Ge5SiC2 [Pm]
functional: vdW-DF2
remark: doubtful: it includes the strain energy of another functional's geometry
heat of formation: 0.60 eV atom⁻¹

ordered Ni5Al0.5Ga0.5As [I4/mmm]
functional: LDA
remark: doubtful: it includes the strain energy of another functional's geometry
heat of formation: -0.38 eV atom⁻¹

SrCaAl4Po8 [P422]
functional: PET-MAD-S 1.6 (machine-learned potential)
heat of formation: -0.69 eV atom⁻¹

Ag12Al5Ga [P-62m]
functional: HSE06
heat of formation: -0.07 eV atom⁻¹

Fe3Mn2Ge3 [R-3m]
functional: r2SCAN
remark: doubtful
heat of formation: 0.15 eV atom⁻¹

Mg2Hg3Zn2Te7 [Cm]
functional: AM05
remark: doubtful: it includes the strain energy of another functional's geometry
heat of formation: -0.37 eV atom⁻¹

SnYSbO6 [P-31m]
functional: SevenNet-0 (machine-learned potential)
heat of formation: -2.14 eV atom⁻¹

CoFr2F6 [Fm-3m]
functional: r2SCAN
heat of formation: -2.48 eV atom⁻¹